Formula	Space group	System	Theory	Remark	Result
monolayer 1T-SnS2 (free-standing) containing CO_S	-	-	r2SCAN+rVV10 + spin-orbit coupling	the same atoms are lower as another defect; such values missed their lab check	transition level above valence band (+2/+1) -0.31 eV; transition level below conduction band (+2/+1) 2.26 eV; transition level relative to the vacuum level (+2/+1) -7.42 eV
corundum (alumina)	-	Au_Al center, spin-polarized, total moment 2 μB at charge state 0 and 1 μB at charge state -1	DD-r2SCAN	-	transition level above valence band (0/-1) 4.65 eV; transition level below conduction band (0/-1) 5.50 eV
baddeleyite-type hafnium oxide	-	W_Hf-H_i, total spin moment of 2 μB in the +1 charge state and 1 μB in the 0 charge state, with a metastable structure in the +1 charge state	DD-r2SCAN	-	transition level above valence band (+1/0) 3.95 eV; transition level below conduction band (+1/0) 2.63 eV
luzonite Ga3AlAs4	P-43m	Cl on As's site, an ordered alloy	DD-RSH-CAM	-	transition level above valence band (+2/0) 1.17 eV; transition level below conduction band (+2/0) 0.73 eV
4H-silicon carbide	-	N_C-S_C, lowest formation energy configuration for each q	HSE	the pair may not be bound; its two charges lie on unlike sites or axes; not checked against measurements	transition level above valence band (+2/+1) 2.01 eV; pressure coefficient of the transition level's height above the valence band (+2/+1) 8 meV/GPa; pressure coefficient of the transition level's depth below the conduction band (+2/+1) -6 meV/GPa
magnesium aluminate spinel	-	Ir_Mg center	r2SCAN with HSE06 band edges	spin-orbit coupling matters here, and is left out; less sure for a partly filled d or f shell; an unsure finite-size correction; the host's gap may be too narrow	transition level above valence band (+3/+2) 1.28 eV; transition level below conduction band (+3/+2) 5.90 eV; transition level above valence band (-2/-3) 6.51 eV; transition level below conduction band (-2/-3) 0.68 eV
cadmium telluride	-	Nb_Cd center, spin-polarized, total moment 1 μB at charge state +2 and 2 μB at charge state +1	HISS	this method missed its lab check	transition level above valence band (+2/+1) 0.00 eV; transition level below conduction band (+2/+1) 1.85 eV
cuprite cuprous oxide	-	H_i center	r2SCAN with HSE06 band edges	spin-orbit coupling matters here, and is left out	transition level above valence band (+1/0) 0.89 eV; transition level below conduction band (+1/0) 1.15 eV
HfSiO4	I41/amd	La on Hf's site next to interstitial H, in its lowest form at each charge	HSEsol	not checked against measurements	transition level above valence band (+2/+1) 0.13 eV; pressure coefficient of the transition level's height above the valence band (+2/+1) -7 meV/GPa; pressure coefficient of the transition level's depth below the conduction band (+2/+1) 30 meV/GPa
alpha-quartz silica	-	As_Si-Ga_Si, lowest formation energy configuration for each q	HSE	the pair may not be bound; its two charges lie on unlike sites or axes; not checked against measurements	transition level above valence band (0/-2) 5.40 eV; pressure coefficient of the transition level's height above the valence band (0/-2) 61 meV/GPa; pressure coefficient of the transition level's depth below the conduction band (0/-2) 44 meV/GPa
ferroelectric orthorhombic zirconia	-	Fe_i center	DD-RSH-CAM	a lower state may be missing; less sure for a partly filled d or f shell; this method missed its lab check	transition level above valence band (+4/+3) 0.46 eV; transition level below conduction band (+4/+3) 6.02 eV; transition level above valence band (+3/+2) 3.26 eV; transition level below conduction band (+3/+2) 3.22 eV; transition level above valence band (+2/+1) 4.55 eV; transition level below conduction band (+2/+1) 1.93 eV
ordered Hf0.5Zr0.5O2	P21, #4	Pt_Zr center, atomically ordered alloy	DD-RSH-CAM	spin-orbit coupling matters here, and is left out; less sure for a partly filled d or f shell; a charge may not be stable	transition level above valence band (0/-1) 3.39 eV; transition level below conduction band (0/-1) 3.33 eV; transition level above valence band (-1/-2) 3.62 eV; transition level below conduction band (-1/-2) 3.10 eV
beta-silicon nitride	P63/m, #176	C_N-Vac_N, first N site 3-coordinate by Si, mean 1.73 Å, second N site 3-coordinate by Si, mean 1.74 Å, spin-only moments 0 μB (charge +2) and 1 μB (charge +1), charge +1 in a higher-lying local minimum	HSE	one charge is never the lowest (negative U)	transition level above valence band (+2/+1) 1.46 eV; transition level below conduction band (+2/+1) 4.31 eV
zinc-blende GaAs	F-43m	Cu on Ga's site next to Ga on As's site, in its lowest form at each charge	r²SCAN	-	transition level above valence band (-1/-2) 0.52 eV; pressure coefficient of the transition level's height above the valence band (-1/-2) 12 meV/GPa; pressure coefficient of the transition level's depth below the conduction band (-1/-2) 99 meV/GPa
zircon-type ZrSiO4	-	Se_O center	G₀W₀@r2SCAN + r2SCAN relaxation energies	the host's gap may be too narrow; not converged with the cell's size; not checked against measurements	transition level above valence band (+3/+1) 2.43 eV; transition level above valence band (+1/0) 2.37 eV
ordered Ga0.5Al0.5Sb	P-4m2, #115	W_i center, atomically ordered alloy	HSE	a lower state may be missing; spin-orbit coupling matters here, and is left out; less sure for a partly filled d or f shell; a charge may not be stable; this method missed its lab check	transition level above valence band (+2/+1) 0.11 eV; transition level below conduction band (+2/+1) 0.98 eV